Simulation summary

Re substituting for Si in beta-silicon nitride (P63/m, #176) (Q = +2, S = 1/2, point group ~Cs) was studied in HSE06, where its sum of N atomic spin populations equals 0.27 electrons, its sum of Re atomic spin populations equals 0.66 electrons and its sum of Si atomic spin populations equals 0.07 electrons.